Calculated properties

We ran vdW-DF-cx on Ta3Nb2VN6 (space group P321) (remark: doubtful: it includes the strain energy of another functional's geometry) and found that its mixing energy relative to TaNbN2 and TaVN2 in the P321 structure is 1.292 meV per atom.
We ran GGA-PBEsol on Ta3NbV2N6 (space group P321) and found that its mixing energy relative to TaNbN2 and TaVN2 in the P321 structure is 19.30 meV per atom.